Simulation summary

[PET-OMat-S (machine-learned potential)] ordered Hf0.5Ti0.5SSe (Cm, no. 8) (remark: doubtful: it includes the strain energy of another functional's geometry): E_f = -1.30 eV per atom
[GGA-PBE] AlGa2As2Sb (11-20) (P3m1, no. 156), 10.4 Å thin film: ionisation energy = 4.88 eV